Cs₂PdAuO₄ (010) in Amm2, 10.4 Å thick layer by BLYP (remark: doubtful: it includes the strain energy of another functional's geometry) => surface energy σ 0.15 J/m^2
GaAlPSb (010) in Cm, 6.1 Å thick layer by PBEsol => surface energy σ 0.62 J/m^2
MgZrPtAg (110) in F4̄3m, 4.6 Å thick layer by mBEEF (remark: doubtful: it includes the strain energy of another functional's geometry) => surface energy σ 1.25 J/m^2
HfMoSb₄ (010) in Cm, 9.0 Å thick layer by r2SCAN => surface energy σ 1.23 J/m^2